Calculated properties

r²SCAN+rVV10 predicts that CuNa3Te2 (Pnma) has an incompressibility of 24 GPa.
r2SCAN gives AlGa7Sb8 (F-43m) an incompressibility of 54 GPa.
r²SCAN+U predicts that AlMnSmO5 (Pbam) has an incompressibility of 196 GPa.
r²SCAN+U gives Mo3Ba2O10 (C2/m) an incompressibility of 104 GPa.